First-principles data

According to DD-r2SCAN, a C self-interstitial in 3C-SiC [F4̄3m] (spin state with total moment 1 μB for defect charge +1 and 2 μB for defect charge 0) (remark: a lower electronic state was found; the spin is unsure; such values missed their lab check) has a Franck–Condon relaxation energy in charge state +1 after a vertical transition from charge state 0 of 0.55 eV, a Huang–Rhys factor S for relaxation in charge state +1 from the geometry of charge state 0 of 7.9, an energy of the effective phonon mode at charge +1, 1D configuration coordinate for the +1/0 transition of 64 meV, a Franck–Condon relaxation energy in charge state 0 after a vertical transition from charge state +1 of 0.56 eV, a Huang–Rhys factor S for relaxation in charge state 0 from the geometry of charge state +1 of 8.0 and an energy of the effective phonon mode at charge 0, 1D configuration coordinate for the +1/0 transition of 65 meV.
According to r2SCAN+rVV10, cubic rocksalt (B1) AlN with zinc and germanium substituting 25% and 25% of the cations, respectively (fully relaxed, single Al₂₄Zn₁₂Ge₁₂N₄₈ SQS) (remark: the same calculation in HSE06 missed its lab check) has a calculated band-gap energy (counting any defect levels) of 1.76 eV.
According to DD-PBE0 on HSE06 geometries, Pd on Ti's site in rutile TiO2 [P42/mnm] (charge -2, spin 1, about D2h symmetry, nucleus: Ti with 6 O at 1.86 to 2.01 Å, 2.93 Å from the atom with the most spin, mean of 2 alike) has a spin density integrated over the atom's Voronoi cell of 0.000 electrons.
At the r2SCAN on HSE06 geometries level, a pair made of Fe substituting for Ga and B substituting for Ga in α-GaN (charge 0, spin 5/2, about C1 symmetry, nucleus: Ga with 4 N at 1.95 to 1.96 Å, 3.24 Å from the atom with the most spin) (remark: the isotropic part lacks core polarization; in a test radical the isotropic part was over 25% off the all-electron value) shows a gallium-69 contact hyperfine constant of 6.91 MHz and a dipolar hyperfine coupling T(⁶⁹Ga) (A∥ = A_iso + 2T) of 1.01 MHz.
At the transition-state theory on r2SCAN+rVV10 level, the reaction P-O + HBr → P-Br + H-O of one molecule with one P-O bond in borophosphosilicate glass (Si₂₈B₆P₄O₇₅, B:P:Si = 3:2:14) (for one 1.56 Å bond taken as typical, with O (linking 1 P and 1 Si at 143°) displaced from the attacked P (4-fold coordinated by O)) (remark: not checked against measurements; the glass is a bond-switching model; rough, as the saddle's unstable mode wasn't resolved; no tunnelling or back reaction) shows a pre-exponential factor including the ZPE term at 25 °C (log10 of the value in s⁻¹) of 10.8, a pre-exponential factor including the ZPE term at 400 °C (log10 of the value in s⁻¹) of 11.2 and a pre-exponential factor including the ZPE term at 900 °C (log10 of the value in s⁻¹) of 11.3.
At the r2SCAN meta-GGA level, an interstitial Fe in organosilicate glass (SiCOH) with CH₂ making up a quarter of the inter-silicon bridges (Fermi level at the middle of the band gap) (remark: not checked against measurements; the glass is a bond-switching model) shows an equilibrium charge state of 0.00 e.
According to HSE06 on r2SCAN geometries, interstitial Ni at the perfect screw dislocation in Si [Fd3̄m] (Burgers vector 1/2⟨110⟩, line along ⟨110⟩, core structure: glide set, reconstructed with a double period, one defect per 15.4 Å of line) (remark: the same calculation in r2SCAN missed its lab check) has a dislocation binding energy of the defect with charge 0, positive if attractive of 0.62 eV.
According to HSE06 on r2SCAN+rVV10 geometries, cubic rocksalt (B1) GaN with beryllium and hafnium substituting 12.5% and 12.5% of the cations, respectively (fully relaxed, single Ga₃₆Be₆Hf₆N₄₈ SQS) (remark: this method missed its lab check) has a calculated band-gap energy (counting any defect levels) of 2.84 eV.
At the rev-vdW-DF2 level, MoF₅ adsorbed on the Mo(110) surface precovered with 14.3 × 10^14 Zn atoms/cm² (lateral cell area: 1.12 nm²) shows a shortest adsorbate-to-substrate Mo–Zn bond distance of 2.53 Å, a shortest adsorbate-to-substrate F–Zn bond distance of 2.05 Å and a longest molybdenum-fluorine bond length in the adsorbate of 2.11 Å.
At the HSE06-D3(BJ)//r2SCAN+rVV10 level, the reaction YCl3(N2H4)* + N2H4(g) → YCl3(N2H4)2* at a top Y atom (originally bonded to 5 O) on pristine bixbyite Y₂O₃(111) surface (A = 1.94 nm² per surface cell) (remark: not checked against measurements; a state may be metastable) shows a reaction energy of the ligand's uptake of -0.77 eV.
According to ωB97M-V//r2SCAN+rVV10, the ligand transfer F* + Al(C2H5)3 → C2H5* + AlF(C2H5)2, which hands C2H5 to a top Al atom (originally bonded to 4 F and 2 O) on a-AlOF (A = 1.39 nm² per surface cell) (remark: r2SCAN+rVV10 missed its lab check on barriers; a higher saddle may lie on the way; a lower path may exist; a more strongly bound state lies off this path; one site of one small amorphous model; the saddle may be that of another motion; the starting site has a lower form) has an overall barrier height with desorption, max(Ej − Ei) for state j after state i of 1.58 eV.
At the r2SCAN+rVV10 level, Hf₀.₅Zr₀.₅O₂:La,H (P21/c monoclinic) with 6.25% cation-site La and 3.12% anion-site H (fully relaxed, single Hf₁₅Zr₁₅La₂O₆₂H₂ SQS) shows an effective coordination number of O of 3.4, an average bond length of O of 2.142 Å, an effective coordination number of H of 2.8 and an average bond length of H of 2.072 Å.
According to CCSD(T)//ωB97X-D3(BJ), MoO₂(OH)Cl + H₂O → MoO₂(OH)₂ + HCl (gas-phase protonolysis) (remark: the same calculation in ωB97M-V missed its lab check on transition metals' reaction enthalpies) has a reaction enthalpy ΔHr (298 K) of 29.2 kJ mol⁻¹.
At the r2SCAN meta-GGA level, the C54 TiSi2(001) / 7 atomic planes of N-terminated rock-salt TaN(111) / C54 TiSi2(001) junction (listed from the bottom up, matched at 3:7:3 surface cells, strained by up to 0.4%, each crystal's close-packed rows turned from the last one's by 18° then 18°, with a the shortest axis and c the longest) (remark: this method missed its lab check; an idealized interface; a layer is distorted or partly rebuilt; counted to the lower form of the bare face; it has moments that may be an artifact) shows a Wad at the lower TiSi₂/TaN interface of 1.95 J/m² and a work of adhesion between the TaN and the upper TiSi₂ of 1.98 J/m².
According to ωB97X-D3(BJ), the gas-phase reaction HfCp2Cl2 + Si(NH2)4 → Hf(NH2)CpCl2 + Si(NH2)3(cyclo[CHCHCHCHCH]) (second reactant: a molecular model of an amino group; surface modeled: silicon nitride) has a ΔSr(T = 298 K, P = 1 bar) of 54.3 J/(mol K) and a ZPE correction to ΔH_rxn of -10.7 kJ mol⁻¹.
At the HSE06 on r2SCAN geometries level, an O atom (bonded to 3 In and 1 Zn at 2.00 to 2.23 Å) in In-Ga-Zn oxide (amorphous, 5:1:3 metal atomic ratio) (defect-free, melt-quenched sample 6) (remark: such values missed their lab check; a learned potential made the glass; the sign means little, as η is near 1) shows a C_Q (e²qQ/h) of ¹⁷O of 1.57 MHz.
According to TASK, a vacant O site near the interface of orthorhombic-phase HfO₂(100) on amorphous SiO₂ (in o-HfO₂, 0.3 Å away from interface 1) (remark: one site in one model; shallow levels aren't counted) has a most stable charge state for EF at the valence band maximum of orthorhombic HfO₂ of 2 e and an equilibrium defect charge state for EF at the orthorhombic HfO₂ CBM of -2 e.
According to r2SCAN ΔSCF on r2SCAN+rVV10 geometries, a surface Rh atom (bonded to 9 Rh, and to 2 C of the adsorbate; 0.2 Å above the adsorbate-free surface's top heavy atom) beside reacted Cr(CO)6 (split into C4CrO4 (on Rh) and 2 × CO (on Rh)) on clean Rh(111) (adsorbed at a surface density of 1.01 × 10¹⁴ per cm²) (remark: its lab check passed, but had no case like this; other products may be lower) has a Rh 3d5/2 BE (vs. EF, one-point calibration to experiment) of 306.85 eV, a Rh 3d5/2 BE shift from the substrate signal of -0.37 eV, a Rh 3d5/2 XPS shift due to initial-state effects, measured from the substrate's own peak of -0.57 eV and a relaxation contribution to the Rh 3d5/2 chemical shift with respect to the substrate peak of 0.20 eV.
According to DFT (PBEsol), the band of the Mo-O stretch of O bonded to Mo (one mode per cell) at the reacting site after the step MoOCl4 → MoOCl3* + Cl* on clean Cu(111) (A_cell = 0.9 nm²) (remark: not checked against measurements; the product may have lower forms) has an infrared intensity per cell for polarization perpendicular to the surface of 24 km/mol.
At the PBEsol on HSE06 geometries level, a pair made of Ti substituting for Zr and Si substituting for Zr in monoclinic ZrO₂ (charge -1, spin 1/2, about C1 symmetry, nucleus: Zr with 7 O at 2.07 to 2.25 Å, 3.37 Å from the atom with the most spin) (remark: not checked against measurements) shows a CQ(⁹¹Zr) of -25.4 MHz.
According to LAK on r2SCAN geometries, hexagonal AlN (P63mc) with O substituting for 6.25% of the N atoms (3.0×10²¹ cm⁻³) (periodically repeated neutral dopants, lattice constants fixed at the undoped r2SCAN values, no SOC) (remark: the same calculation in HSE06 missed its lab check) has a calculated Eg(charged) − Eg(neutral) for the undoped host with as many extra electrons in jellium of -0.091 eV.
At the HSE06 ΔSCF on r2SCAN+rVV10 geometries level, an O atom (in a molecule with no bond to the surface; bonded to B and C; accepting an H bond from O; one of 3 alike) of intact adsorbed B(OEt)3 on SiO₂(101) (α-cristobalite, single SiOH: 4.9 nm⁻²) (adsorbed at a surface density of 0.61 × 10¹⁴ per cm²) (remark: its lab check passed, but had no case like this) shows an O 1s core-level binding energy (CLBE, from the surface's pre-adsorption vacuum level, aligned to one measured peak) of 538.80 eV and an O 1s BE shift from the substrate signal of 0.85 eV.
According to r2SCAN-D4//ωB97X-D3(BJ), the gas-phase dissociation W(CO)4(PMe3) → W(CO)3(PMe3) + CO (remark: not checked against measurements) has a bond dissociation energy at 0 K of 2.17 eV.
According to HISS, C on O's site with added H near the interface of amorphous SiO₂ on amorphous InGaZnO₄ (model 2) (1.9 angstroms inside the InGaZnO₄ (amorphous) from interface 1) (remark: one site in one model; a metastable level in HSE06; the glass itself may hold the carrier; its depth differs with its charge; the same calculation in HSE06 missed its lab check) has a (0/-1) charge transition level above the VBM of amorphous InGaZnO₄ of 2.74 eV.
At the r2SCAN meta-GGA level, an O atom (bonded to 2 In and 2 Zn; 3.05 Å from the defect) at an O vacancy (charge 0; the missing O was bonded to 3 In and 1 Zn; nearest metals In at 1.8 Å, Zn at 2.1 Å, In at 2.3 Å, In at 2.3 Å and Ga at 3.3 Å) in amorphous In-Ga-Zn oxide (In:Ga:Zn = 2:1:1) (remark: not checked against measurements; a learned potential made the glass; with the core hole its sign may differ) shows an initial-state chemical shift of the O 1s binding energy from its mean in the defect-free film of -0.34 eV and an initial-state ΔBE(O 1s) vs. the same atom without the defect of 0.11 eV.
According to ωB97M-V/SMD//B3LYP-D4 with no outer waters, the neutral complex [Pb(C₂H₄NO₂)₂] in water (distorted seesaw, singlet, ligand bound by 2 amine N and 2 carboxyl O; ligand, in any protonation state: glycinate) has a ligand carboxyl O–Pb Wiberg bond order of 0.28 and a Wiberg bond order of the Pb–N(amine) bond of 0.37.
According to rev-vdW-DF2//r2SCAN+rVV10, the etch step *NiBr + *Br → NiBr2(g) (the Ni is an adatom, and takes Br from the terrace) on Ni(111) with its terrace covered by 4.8 Br per nm² (A = 0.83 nm² per surface cell) (remark: not checked against measurements; another form of the site takes a further ligand with no barrier) has a reaction energy excluding product desorption of -0.55 eV.
According to r2SCAN meta-GGA, an In atom (bonded to 6 O; 2.66 Å from the defect) at interstitial H (charge +1; as a hydroxyl; nearest metals In at 2.6 Å, In at 2.7 Å, In at 2.7 Å, Zn at 2.9 Å and Ga at 2.9 Å) in amorphous In-Ga-Zn oxide (In:Ga:Zn = 5:1:6) (remark: such values missed their lab check, which had only other elements; a learned potential made the glass; includes a lasting rearrangement of the glass) has a C_Q (e²qQ/h) of ¹¹⁵In of 284 MHz and an EFG asymmetry parameter η of 0.87.
According to ωB97X-D3(BJ), the gas-phase pre-insertion complex of SiH₂I₂ and SiHCl leading to SiH₂ISiHClI (in the singlet electronic state) has a Si-I internuclear distance for the bond broken in going from reactants to products of 2.44 Å, a Mayer bond order of the reaction's scissile Si–I bond of 1.02, a Si–Si distance (bond formed in the reaction) of 3.53 Å, a Mayer bond index for the Si-Si bond formed by the reaction of 0.07, a Si-I bond distance (bond that forms during the reaction) of 2.81 Å and a Mayer bond order for the silicon–iodine bond established in the course of the reaction of 0.49.
At the rev-vdW-DF2 level, an ordered monolayer of the sulfonic acid C10H5F17O3S (R-SO3H → RSO3* + H*, R = 1H,1H,2H,2H-perfluorodecyl, H* on a surface anion) on bare rutile SnO2(110) (3.11 molecules per nm², 2 per cell) (remark: this kind of calculation missed its lab check; sensitive to the slab's thickness) shows an adlayer thickness from the outermost atom of the uncoated surface to that of the adsorbates, disregarding hydrogen of 13.7 Å.
At the DFT (PBEsol) level, Mn migration by the interstitial mechanism in θ-Al2O3 [C2/m] (path: the lowest for long-range travel along one line, charge +2) (remark: the supercell may bias an open shell's anisotropy; not checked against measurements) shows a ∂Em/∂ε_biax in the (001) plane, tensile strain positive of -82 meV/% and a slope of the hopping barrier versus tensile strain for uniaxial loading along [100] of -7 meV/%.
According to r2SCAN meta-GGA, F on O's site in cubic Sc2O3 [Ia-3] (net spin 1 μB at charge 0 and 0 μB at charge -1) (remark: one charge would lose its carrier to a band; such barriers missed their lab check, and real ones can be far lower) has a classical electron-capture energy barrier from the crossing of the configuration-coordinate curves, initial charge 0 of 0.26 eV.